Calculations on Tl₃NbBr₂F₆ in P3̄m1, no. 164 with DFT-r2SCAN yield a heat of formation of -2.37 eV per atom.

Calculations on RaPa4O10 in I4/mmm with DFT-r2SCAN yield a heat of formation of -3.76 eV per atom.

With DFT-r2SCAN, we obtain for Cd₂Ge₃O₈ in C2/m, no. 12 a heat of formation of -1.69 eV per atom.

Calculations on the yttrium manganese rhodium arsenide Y₂MnRh₄As₃ in P4̄m2, no. 115 with DFT-r2SCAN yield a heat of formation of -0.95 eV per atom.